DFT results

CoPtNiSi3 in Pmm2 by PET-OMat-S (machine-learned potential) (remark: doubtful: it relaxed to a cell whose proportions differ from the given one's by over 8%) -> cell volume per atom 14 Å³/atom
Zr6C3N2 in C2/m by r²SCAN -> cell volume per atom 14 Å³/atom
CsKNa2Mg4Bi4 in I4mm by PET-OMAD-S (machine-learned potential) -> cell volume per atom 33 Å³/atom
Y-Ni-Cu compound Y3Ni2Cu3 in P-62m by r²SCAN -> cell volume per atom 18 Å³/atom